{"compound": "TaBSe", "space_group": "R-3m", "method": "r²SCAN+D3(BJ)", "mean atomic volume [Å^3/atom]": 15}
{"compound": "Z phase (NbCrN)", "method": "r²SCAN", "density of states within about 0.2 eV of the Fermi energy [states/eV per atom]": 0.362}
{"compound": "Fe2NiSn", "space_group": "F-43m", "method": "PET-OMat-S (machine-learned potential)", "frequency of the lowest Γ-point optical mode (negative values denote imaginary frequencies) [1/cm]": 173.8}
{"compound": "TiSi4C5", "space_group": "I-4m2", "method": "PET-OMAD-S (machine-learned potential)", "incompressibility [GPa]": 200}
{"compound": "Mo2Ru3Ni", "space_group": "P-6m2", "system": "shear strain of +4.5% between the [11-20] and [1-100] directions", "method": "HSE", "density of states within about 0.2 eV of the Fermi energy [states/eV per atom]": 0.625, "degree of spin polarisation around E_F [%]": -2.97, "largest on-site spin moment [μ_B]": 0.979}
{"compound": "La2NiAg", "space_group": "P4/mmm", "method": "HSE12s", "density of states within about 0.2 eV of the Fermi energy [states/eV per atom]": 0.916, "⟨v_F⟩ [10⁵ m/s]": 4.600}
{"compound": "KMgTlF4", "space_group": "I4mm", "method": "r²SCAN", "lattice parameter along the a axis [Å]": 3.995, "unit-cell edge length c [Å]": 13.62, "calculated density [g/cm^3]": 5.250, "mean nearest-neighbour (NN) spacing [Å]": 2.217}
{"compound": "Mg2Si2PSb3", "space_group": "C2", "method": "r²SCAN", "calculated density [g/cm^3]": 3.779, "mean nearest-neighbour (NN) spacing [Å]": 2.463, "lattice parameter along the a axis [Å]": 12.80, "b [Å]": 6.276, "unit-cell edge length c [Å]": 6.164, "angle between the a and c axes of the conventional cell [°]": 117.2}
{"compound": "TiCuAl2", "space_group": "R3m", "method": "HSE", "density of states within about 0.2 eV of the Fermi energy [states/eV per atom]": 0.312}
{"compound": "MgRh5", "space_group": "R32", "method": "mBEEF", "E_form [eV/atom]": -0.2}
{"compound": "AlSiCN", "space_group": "P3m1", "system": "P = 4 GPa", "method": "DD-PBE0", "theoretical E_g^dir [eV]": 5.685}
{"compound": "SnPbGe2", "space_group": "Pmc2_1", "system": "+0.8% isotropic strain within the (001) plane", "method": "r²SCAN+rVV10", "density of states within about 0.2 eV of the Fermi energy [states/eV per atom]": 0.066, "energy relative to the unstrained structure [meV atom⁻¹]": 1.344, "mean in-plane stress (negative in compression) [GPa]": 0.914}
{"compound": "HfMo2SiC4", "space_group": "P3m1", "method": "SevenNet-l3i5 (machine-learned potential)", "remark": "doubtful: it relaxed to a cell whose proportions differ from the given one's by over 8%", "incompressibility [GPa]": 188}
{"compound": "Ti5Nb3", "space_group": "P4/mmm", "method": "HSE", "density of states within about 0.2 eV of the Fermi energy [states/eV per atom]": 1.265}
{"compound": "SrSi2", "space_group": "P6_3/mmc", "method": "HISS", "density of states within about 0.2 eV of the Fermi energy [states/eV per atom]": 0.220}
{"compound": "LaAgZnAl2", "space_group": "I-4m2", "method": "r²SCAN+D4", "E_form [eV/atom]": -0.4}